* reaction H2O* + O* → 2 OH* on Si-terminated NbSi2(10-12) precovered with 13.7 O per nm², simulation cell of 1.53 nm² in the surface plane: RPBE//rev-vdW-DF2 (remark: the surface itself rearranges; the layer rearranges into a lower form than its reference; the layer rearranges into a higher form than its reference, and a lower one may exist; the layer has a lower arrangement that the search missed; may include a further rebuilding of the surface; the barrier may be too low, as DFT didn't follow the whole path) E<sub>TS</sub> − E<sub>IS</sub>, with the reactants adsorbed separately as the initial state 0.06 eV